- Nb3Al2C (space group P4132), (001) surface, 8.8 Å film: r2SCAN+rVV10 vacuum work function 4.0 eV
- Y3RhNi (space group P21/m), (010) surface, 3.9 Å film: r²SCAN vacuum work function 2.8 eV